First-principles data

Formula & Case & Theory & Remark & ε(+3/+2) − E$_{VBM}$, a-In$_2$O$_3$ [eV] & ε(+2/+1) − E$_{VBM}$, a-In$_2$O$_3$ [eV] \\
\hline
Ga on In's site with added H near the interface of amorphous HfO2 on amorphous In2O3 & 3.1 Å into the amorphous In2O3 from interface 1 & r2SCAN & one site in one model; a metastable level in HSE06; the glass itself may hold the carrier; the same calculation in HSE06 missed its lab check & 1.08 & 0.10 \\